Calculated properties

1. Al<sub>4</sub>GaInP<sub>2</sub>Sb<sub>4</sub> (space group Cm, no. 8): optB86b-vdW (remark: doubtful: it includes the strain energy of another functional's geometry) enthalpy of mixing ΔH<sub>mix</sub> from the Imm2 end members GaAl<sub>2</sub>PSb<sub>2</sub> and InAl<sub>2</sub>PSb<sub>2</sub> 0.828 meV per atom